Simulation summary

Q: What does r2SCAN give for BaCu2As2 (P4/nmm)?
A: The resistivity times mean free path along worst axis is 76.1 ×10⁻¹⁶ Ω m².

Q: What does r2SCAN give for Ca₂Ge₃SiZn₄ (P4̄m2, #115)?
A: The resistivity times mean free path along worst axis is 122 ×10⁻¹⁶ Ω m².

Q: What does r²SCAN+rVV10 give for Sb₄TeY₅ (I4/mmm, #139)?
A: The resistivity times mean free path along worst axis is 55.9 ×10⁻¹⁶ Ω m².

Q: What does r2SCAN give for the Cu-Al compound CuAl (Pnma, #62)?
A: The resistivity times mean free path along worst axis is 13.4 ×10⁻¹⁶ Ω m².

Q: What does r2SCAN give for the plutonium ruthenium boride PuRu₃B₂ (P6/mmm, #191)?
A: The resistivity times mean free path along worst axis is 16.4 ×10⁻¹⁶ Ω m² and the spin polarisation of current is -26 %.

Q: What does r2SCAN give for the Rh-Cu-Ga compound RhCuGa₆ (Cmmm, #65)?
A: The resistivity times mean free path along worst axis is 16.6 ×10⁻¹⁶ Ω m².

Task: estimate the r2SCAN result for the Zr-Ni compound Zr₂Ni₇ (C2/m, #12).
Answer: resistivity times mean free path along worst axis 14.7 ×10⁻¹⁶ Ω m²

Q: What does r2SCAN give for the Ta-V-Pt compound TaV₅Pt₂ (P4̄m2, #115)?
A: The resistivity times mean free path along worst axis is 17.8 ×10⁻¹⁶ Ω m².

Task: estimate the r2SCAN result for the Hf-Zr-Pd-Ga compound HfZrPd₄Ga₂ (P6̄m2, #187).
Answer: resistivity times mean free path along worst axis 18.1 ×10⁻¹⁶ Ω m²

Task: estimate the r2SCAN result for the lanthanum zinc aluminum germanide La₂Zn₄AlGe₃ (P4̄m2, #115).
Answer: resistivity times mean free path along worst axis 35.1 ×10⁻¹⁶ Ω m²

Task: estimate the r2SCAN result for the Sc-Ag-Al compound Sc₄Ag₃Al (R3̄m, #166).
Answer: resistivity times mean free path along worst axis 15.9 ×10⁻¹⁶ Ω m²

Q: What does r2SCAN give for the Ti-Nb-Bi compound Ti₅NbBi₂ (P4̄m2, #115)?
A: The resistivity times mean free path along worst axis is 27.4 ×10⁻¹⁶ Ω m² and the spin polarisation of current is 15 %.